Calculations on the 121Sb Mössbauer spectrum of Pd₄Ba₂SbAs₃ (space group P4̄m2) with r2SCAN yield an isomer shift against InSb (Sb) of -0.57 mm/s, a quadrupole coupling (Sb) of 10.65 mm/s, a field gradient Vzz (Sb) of -24.3 ×10²¹ V/m² and a field gradient's asymmetry (Sb) of 0.00. With r2SCAN, we obtain for Sc₈Se₃S₄ (space group C2/m) a resistivity times mean free path along worst axis of 32.7 ×10⁻¹⁶ Ω m². With r²SCAN + spin-orbit coupling, we obtain for Cu₂BaO₄ (space group I4₁/a) a r2SCAN gap with the coupling of 1.01 eV. Calculations on NiVSi (space group P2₁/m) with r2SCAN yield a volume of 12.2 Å³/atom. With r2SCAN, we obtain for YMgZn (space group P63/mmc) a resistivity times mean free path along worst axis of 15.9 ×10⁻¹⁶ Ω m². Calculations on Pd₂RhMo (space group P4mm) with r2SCAN yield a volume of 14.7 Å³/atom. With r²SCAN+U+rVV10, we obtain for InMnCl₆ (space group C2) an energy of formation of -1.30 eV/atom. Calculations on La6FeSn2 (space group Fm-3m) with r2SCAN yield a mean Bader charge (La) of 0.87 e, a mean Bader charge (Fe) of -1.37 e and a mean Bader charge (Sn) of -1.94 e. Calculations on Ba₂Ge₂Se₅ (space group Pnma) with r²SCAN+rVV10 yield a bulk modulus of 29 GPa. Calculations on FeGeB₂O₆ (space group P1̄) with r²SCAN+U yield an electrons per atom (filled shells, B 2p) of 1.0, a band centre from the valence band top (filled shells, B 2p) of -6.49 eV, an electrons per atom (filled shells, O 2p) of 5.0 and a band centre from the valence band top (filled shells, O 2p) of -4.84 eV. With r2SCAN, we obtain for AlZn₂Ag₉ (space group P4/mmm) a unscreened plasma energy of free electrons of 7.82 eV, a least unscreened plasma energy over polarisations of 7.58 eV, a plasmonic quality −ε1/ε2 at 633 nm of 2.1, a sunlight absorbed by an opaque piece of 15 %, a daylight through a 10 nm film of 37 % and a width of hyperbolic range of 0.00 eV. Calculations on Sm2HfS5 (space group Pnma) with r2SCAN yield a mean Bader basin volume (Sm) of 17.1 Å³, a mean Bader basin volume (Hf) of 12.2 Å³ and a mean Bader basin volume (S) of 24.2 Å³. Calculations on Au₈Ag₂Mn (space group C2/m) with r2SCAN yield a mean Bader charge (Mn) of 1.11 e, a mean Bader charge (Ag) of 0.25 e and a mean Bader charge (Au) of -0.20 e. With r2SCAN, we obtain for Pd5AlSi (space group P4/mmm) a mean Bader charge (Pd) of -0.54 e, a mean Bader charge (Al) of 1.72 e and a mean Bader charge (Si) of 0.98 e. Calculations on CdBa₂As₂ (space group Cmc2₁) with r²SCAN+rVV10 yield a bulk modulus of 40 GPa. With r2SCAN, we obtain for Rh₆VZr (space group P4/mmm) a resistivity times mean free path along worst axis of 11.5 ×10⁻¹⁶ Ω m². Calculations on Ga₃Ni₂La₃ (space group P6̄2m) with r2SCAN yield a quadrupole coupling size (Ni) of 30.2 MHz, a highest NQR line (Ni) of 15.1 MHz, a field gradient Vzz (Ga) of -5.51 ×10²¹ V/m², a field gradient's asymmetry (Ga) of 0.08, a quadrupole coupling size (Ga) of 22.8 MHz and a highest NQR line (Ga) of 11.4 MHz. Calculations on C10H20ClNO3 (space group Cc) with r²SCAN+rVV10 shifted to the HSE06 gap yield a refractive index at 589 nm (at 6° from c) of 1.61, a refractive index at 589 nm (nearly perpendicular to the bc plane) of 1.62 and a refractive index at 589 nm (along b) of 1.64. Calculations on La2Co2Si (space group C2/c) with r2SCAN yield an energy of formation of -0.28 eV/atom. Calculations on Rb2Te3 (space group Immm) with r²SCAN+rVV10 yield an energy of formation of -0.87 eV/atom. Calculations on In₂ZnF₄ (space group I4/mmm) with HSE06 yield a calculated band gap of 3.42 eV. With r2SCAN, we obtain for BaO₄ (space group C2) a distance to the next valence band of its spin of 0.23 eV. Calculations on Sn₄Al (space group P2/c) with r2SCAN yield a unscreened plasma energy of free electrons of 6.36 eV, a least unscreened plasma energy over polarisations of 5.82 eV, a lowest plasmon of 13.60 eV, a plasmonic quality −ε1/ε2 at 633 nm of 1.3, a sunlight absorbed by an opaque piece of 17 % and a daylight through a 10 nm film of 13 %. Calculations on GdS₃H₃ (space group P6₃/m) with r2SCAN yield a calculated band gap of 2.39 eV.